Calculated properties

With transition-state theory on rev-vdW-DF2//r²SCAN+rVV10, we obtain for the reaction Hf(NMe2)4 → Hf(NMe2)3* + NMe2* (Hf(NMe2)4 = tetrakis(dimethylamido)hafnium) at a full inhibitor layer of N,N-dimethylaniline (bound by PhNMe2 → C8H10N* + ½ H2; 2.0 per nm²) on clean W(110) (1.48 nm² cell, gas at 10 Pa) (remark: not checked against measurements; from a constrained structure, not a true saddle; the final products' energy is unknown; with estimated vibrations) a common logarithm of the net per-site reaction rate in s⁻¹ at 150 °C, competition from other reactions ignored of -33.7, a common logarithm of the net per-site reaction rate in s⁻¹ at 250 °C, competition from other reactions ignored of -28.6 and a common logarithm of the net per-site reaction rate in s⁻¹ at 350 °C, competition from other reactions ignored of -25.1.

Calculations on the reaction Mo(MeCp)(CO)2(NO) → Mo(MeCp)(CO)(NO)* + CO (Mo(MeCp)(CO)2(NO) = dicarbonyl(methylcyclopentadienyl)(nitrosyl)molybdenum) on amorphous Si3N4 with 4.3 NH2 and 4.3 NH per 100 Å² of surface (1.16 nm² cell, gas at 10 Pa) with transition-state theory on HSE06-D3(BJ)//r²SCAN+rVV10 (remark: r2SCAN+rVV10 missed its lab check on sticking probabilities; its edge-sharing tetrahedra may be unusually reactive; one patch of a glass that a learned potential made; the slab has a lower form) yield a common logarithm of the net per-site reaction rate in s⁻¹ at 150 °C, competition from other reactions ignored of -5.7, a common logarithm of the net per-site reaction rate in s⁻¹ at 250 °C, competition from other reactions ignored of -4.9, a common logarithm of the net per-site reaction rate in s⁻¹ at 350 °C, competition from other reactions ignored of -4.4 and a common logarithm of the net per-site reaction rate in s⁻¹ at 450 °C, competition from other reactions ignored of -4.0.

Calculations on the reaction Hf(OtBu)4 → Hf(OtBu)3* + OtBu* (Hf(OtBu)4 = tetrakis(tert-butoxo)hafnium) at a full inhibitor layer of ethanol (bound by EtOH → C2H5O* + ½ H2; 5.7 per nm²), less one molecule per cell, on bare Ru(0001) (1.57 nm² cell, gas at 10 Pa) with transition-state theory on optB88-vdW//r²SCAN+rVV10 (remark: not checked against measurements; from a constrained structure, not a true saddle; the final products' energy is unknown; the inhibitors move aside, over an unknown barrier; with estimated vibrations) yield a common logarithm of the net per-site reaction rate in s⁻¹ at 150 °C, competition from other reactions ignored of -32.4, a common logarithm of the net per-site reaction rate in s⁻¹ at 250 °C, competition from other reactions ignored of -27.2 and a common logarithm of the net per-site reaction rate in s⁻¹ at 350 °C, competition from other reactions ignored of -23.7.

With transition-state theory on rev-vdW-DF2//r²SCAN+rVV10, we obtain for the reaction Ru(EtCp)(NC4H4) → Ru(EtCp)* + NC4H4* (Ru(EtCp)(NC4H4) = (ethylcyclopentadienyl)(pyrrolyl)ruthenium) on clean Cu(111) (0.88 nm² cell, gas at 10 Pa) (remark: this method missed its lab check on sticking probabilities; a lower, reacted state exists; crowded by its periodic images; the product can fall back, so it assumes a further step that takes 1 s) a common logarithm of the net per-site reaction rate in s⁻¹ at 150 °C, competition from other reactions ignored of -5.9, a common logarithm of the net per-site reaction rate in s⁻¹ at 250 °C, competition from other reactions ignored of -6.7, a common logarithm of the net per-site reaction rate in s⁻¹ at 350 °C, competition from other reactions ignored of -7.7 and a common logarithm of the net per-site reaction rate in s⁻¹ at 450 °C, competition from other reactions ignored of -8.4.

With transition-state theory on rev-vdW-DF2//r²SCAN+rVV10, we obtain for the reaction O-H* + MoOCl4 → O-MoOCl3* + HCl at a full inhibitor layer of bis(dimethylamino)dimethylsilane (bound by SiMe2(NMe2)2 + H* → SiC4H12N* + C2H7N; 1.8 per nm²) on amorphous Al2O3 film surface with an areal OH density of 7.2/nm² (1.11 nm² cell, gas at 10 Pa) (remark: not checked against measurements; from a constrained structure, not a true saddle; one patch of a glass that a learned potential made; the products lie above the transition state; the slab has a lower form; with estimated vibrations) a common logarithm of the net per-site reaction rate in s⁻¹ at 250 °C, competition from other reactions ignored of 3.4, a common logarithm of the net per-site reaction rate in s⁻¹ at 400 °C, competition from other reactions ignored of 2.6 and a common logarithm of the net per-site reaction rate in s⁻¹ at 550 °C, competition from other reactions ignored of 2.1.

With transition-state theory on r²SCAN+rVV10, we obtain for the reaction O-H* + Ru(tmm)(CO)3 → O-Ru(CO)3(tmm·H)* (Ru(tmm)(CO)3 = tricarbonyl(trimethylenemethane)ruthenium) at a full inhibitor layer of bis(dimethylamino)dimethylsilane (bound by SiMe2(NMe2)2 + H* → SiC4H12N* + C2H7N; 1.9 per nm²) on non-crystalline RuO2 skin on Ru(0001) carrying 3.8 OH groups per nm² (native oxide of ruthenium, modelled) (1.57 nm² cell, gas at 10 Pa) (remark: not checked against measurements; from a constrained structure, not a true saddle; one patch of a glass that a learned potential made; other bonds change too; the product can fall back, so it assumes a further step that takes 1 s; the true top may be higher; with estimated vibrations) a common logarithm of the net per-site reaction rate in s⁻¹ at 150 °C, competition from other reactions ignored of -19.1, a common logarithm of the net per-site reaction rate in s⁻¹ at 250 °C, competition from other reactions ignored of -18.2 and a common logarithm of the net per-site reaction rate in s⁻¹ at 350 °C, competition from other reactions ignored of -17.5.

With transition-state theory on optB88-vdW//r²SCAN+rVV10, we obtain for the reaction O-H* + HfCl4 → O-HfCl3* + HCl at a full inhibitor layer of benzotriazole (bound by benzotriazole + OH* → C6H4N3* + H2O; 2.1 per nm²) on amorphous SiO2 film surface with an areal OH density of 4.1/nm² (1.45 nm² cell, gas at 10 Pa) (remark: not checked against measurements; one patch of a glass that a learned potential made; the slab has a lower form; with estimated vibrations) a common logarithm of the net per-site reaction rate in s⁻¹ at 150 °C, competition from other reactions ignored of 2.9, a common logarithm of the net per-site reaction rate in s⁻¹ at 250 °C, competition from other reactions ignored of 3.1 and a common logarithm of the net per-site reaction rate in s⁻¹ at 350 °C, competition from other reactions ignored of 2.7.

Calculations on the reaction O-H* + Hf(OtBu)4 → O-Hf(OtBu)3* + tBuOH (Hf(OtBu)4 = tetrakis(tert-butoxo)hafnium) at a full inhibitor layer of aniline (bound by aniline + OH* → C6H6N* + H2O; 4.2 per nm²) on amorphous HfO2 with 6.7 OH per nm² (1.19 nm² cell, gas at 10 Pa) with transition-state theory on r²SCAN+rVV10 (remark: not checked against measurements; a surface atom is drawn up, over an unknown barrier; an unconfirmed saddle; crowded by its periodic images; one patch of a glass that a learned potential made; the separated products may be too high; with estimated vibrations) yield a common logarithm of the net per-site reaction rate in s⁻¹ at 150 °C, competition from other reactions ignored of -24.7, a common logarithm of the net per-site reaction rate in s⁻¹ at 250 °C, competition from other reactions ignored of -21.5 and a common logarithm of the net per-site reaction rate in s⁻¹ at 350 °C, competition from other reactions ignored of -19.4.

Calculations on the reaction MoO2Cl2 → MoO2Cl* + Cl* at a full inhibitor layer of trimethoxy(phenyl)silane (bound by SiPh(OMe)3 → SiC9H13O3* + ½ H2; 1.3 per nm²), less one molecule per cell, on clean Mo(110) (1.54 nm² cell, gas at 10 Pa) with transition-state theory on rev-vdW-DF2//r²SCAN+rVV10 (remark: not checked against measurements; an upper limit; with estimated vibrations) yield a common logarithm of the net per-site reaction rate in s⁻¹ at 250 °C, competition from other reactions ignored of 4.2, a common logarithm of the net per-site reaction rate in s⁻¹ at 400 °C, competition from other reactions ignored of 4.2 and a common logarithm of the net per-site reaction rate in s⁻¹ at 550 °C, competition from other reactions ignored of 4.1.

Calculations on the reaction SnCl4 → SnCl3* + Cl* on Si(100)-p(2×2) (bare surface, buckled dimers) (1.18 nm² cell, gas at 10 Pa) with transition-state theory on rev-vdW-DF2//r²SCAN+rVV10 (remark: this method missed its lab check on sticking probabilities; a lower, reacted state exists; an upper limit; no saddle was found) yield a common logarithm of the net per-site reaction rate in s⁻¹ at 150 °C, competition from other reactions ignored of 4.2, a common logarithm of the net per-site reaction rate in s⁻¹ at 250 °C, competition from other reactions ignored of 4.2, a common logarithm of the net per-site reaction rate in s⁻¹ at 350 °C, competition from other reactions ignored of 4.1 and a common logarithm of the net per-site reaction rate in s⁻¹ at 450 °C, competition from other reactions ignored of 4.1.

Calculations on the reaction O-[C3H9Si]* + MoCl5 → O-MoCl4* + [C3H9Si]Cl at a full inhibitor layer of (dimethylamino)trimethylsilane (bound by SiMe3(NMe2) + H* → SiC3H9* + C2H7N; 2.7 per nm²), less one molecule per cell, on amorphous WO3 with 4.1 OH per nm² (a model of tungsten's native oxide) (1.46 nm² cell, gas at 10 Pa) with transition-state theory on rev-vdW-DF2//r²SCAN+rVV10 (remark: not checked against measurements; an unconfirmed saddle; one patch of a glass that a learned potential made; other bonds change too; with estimated vibrations) yield a common logarithm of the net per-site reaction rate in s⁻¹ at 250 °C, competition from other reactions ignored of -19.4, a common logarithm of the net per-site reaction rate in s⁻¹ at 400 °C, competition from other reactions ignored of -15.2 and a common logarithm of the net per-site reaction rate in s⁻¹ at 550 °C, competition from other reactions ignored of -12.4.

Calculations on the reaction O-[C3H9Si]* + HfCl4 → O-HfCl3* + [C3H9Si]Cl at a full inhibitor layer of (dimethylamino)trimethylsilane (bound by SiMe3(NMe2) + H* → SiC3H9* + C2H7N; 2.8 per nm²) on Cu2O(100) with 5.6 bridging OH per nm² (a model of copper's native oxide) (1.43 nm² cell, gas at 10 Pa) with transition-state theory on HSE06-D3(BJ)//r²SCAN+rVV10 (remark: not checked against measurements; other bonds change too; with estimated vibrations) yield a common logarithm of the net per-site reaction rate in s⁻¹ at 150 °C, competition from other reactions ignored of -25.1, a common logarithm of the net per-site reaction rate in s⁻¹ at 250 °C, competition from other reactions ignored of -20.6 and a common logarithm of the net per-site reaction rate in s⁻¹ at 350 °C, competition from other reactions ignored of -17.6.

Calculations on the reaction O-H* + Ti(NMe2)4 → O-Ti(NMe2)3* + HNMe2 (Ti(NMe2)4 = tetrakis(dimethylamido)titanium) at a full inhibitor layer of aniline (bound by aniline + OH* → C6H6N* + H2O; 2.7 per nm²) on amorphous TiO2 film surface with an areal OH density of 4.1/nm² (1.46 nm² cell, gas at 10 Pa) with transition-state theory on r²SCAN+rVV10 (remark: not checked against measurements; a surface atom is drawn up, over an unknown barrier; one patch of a glass that a learned potential made; the top may be a constrained point on the way into the layer; with estimated vibrations) yield a common logarithm of the net per-site reaction rate in s⁻¹ at 150 °C, competition from other reactions ignored of 1.3, a common logarithm of the net per-site reaction rate in s⁻¹ at 250 °C, competition from other reactions ignored of -0.2 and a common logarithm of the net per-site reaction rate in s⁻¹ at 350 °C, competition from other reactions ignored of -1.3.

With transition-state theory on r²SCAN+rVV10, we obtain for the reaction Hf(NMe2)4 → Hf(NMe2)3* + NMe2* (Hf(NMe2)4 = tetrakis(dimethylamido)hafnium) at a full inhibitor layer of bis(dimethylamino)dimethylsilane (bound by SiMe2(NMe2)2 → SiC4H12N* + C2H6N*; 1.3 per nm²) on clean C54-TiSi2(001) (1.57 nm² cell, gas at 10 Pa) (remark: not checked against measurements; a product has no bond to the surface, and might desorb; the inhibitors move aside, over an unknown barrier; the product can fall back, so it assumes a further step that takes 1 s; the slab has a lower form; with estimated vibrations) a common logarithm of the net per-site reaction rate in s⁻¹ at 150 °C, competition from other reactions ignored of -40.3, a common logarithm of the net per-site reaction rate in s⁻¹ at 250 °C, competition from other reactions ignored of -36.2 and a common logarithm of the net per-site reaction rate in s⁻¹ at 350 °C, competition from other reactions ignored of -33.4.

Calculations on the reaction Ru(tmm)(CO)3 → Ru(tmm)(CO)2* + CO (Ru(tmm)(CO)3 = tricarbonyl(trimethylenemethane)ruthenium) at a full inhibitor layer of acetic acid (bound by AcOH + OH* → C2H3O2* + H2O; 5.7 per nm²) on wz-CoO(0001) with 5.7 bridging OH nm⁻², as a model of the native oxide on cobalt (1.40 nm² cell, gas at 10 Pa) with transition-state theory on r²SCAN+rVV10 (remark: not checked against measurements; from a constrained structure, not a true saddle; the final products' energy is unknown; with estimated vibrations) yield a common logarithm of the net per-site reaction rate in s⁻¹ at 150 °C, competition from other reactions ignored of -59.0, a common logarithm of the net per-site reaction rate in s⁻¹ at 250 °C, competition from other reactions ignored of -47.9 and a common logarithm of the net per-site reaction rate in s⁻¹ at 350 °C, competition from other reactions ignored of -40.3.

Calculations on the reaction Ru(tmm)(CO)3 → Ru(tmm)(CO)2* + CO (Ru(tmm)(CO)3 = tricarbonyl(trimethylenemethane)ruthenium) at a full inhibitor layer of aniline (bound by aniline + OH* → C6H6N* + H2O; 2.3 per nm²) on hydroxylated m-ZrO2(-111) surface (4.5 bridging OH/nm²) (1.33 nm² cell, gas at 10 Pa) with transition-state theory on optB88-vdW//r²SCAN+rVV10 (remark: not checked against measurements; other bonds change too; with estimated vibrations) yield a common logarithm of the net per-site reaction rate in s⁻¹ at 150 °C, competition from other reactions ignored of -13.8, a common logarithm of the net per-site reaction rate in s⁻¹ at 250 °C, competition from other reactions ignored of -11.3 and a common logarithm of the net per-site reaction rate in s⁻¹ at 350 °C, competition from other reactions ignored of -9.6.